DFT results

heterobilayer of ZrSSe over SnS$_{2}$, stacked AbC AcB, with atomic planes S, Zr, Se from the bottom up in the upper layer, sites lettered from the bottom, anions in capitals, strained to a common lattice
functional: rev-vdW-DF2 with spin-orbit coupling
remark: not checked against measurements
absolute Γ-point VBM position (referenced to the vacuum above): -5.850 eV
projected weight of the highest-energy valence band state on layer 1 from the bottom: 0.00 %
projected weight of the highest-energy valence band state on layer 2 from the bottom: 100 %
CBM energy at the M point referenced to the top-surface vacuum level: -5.551 eV
CBM weight on layer 1 from the bottom: 53 %
CBM weight on layer 2 from the bottom: 47 %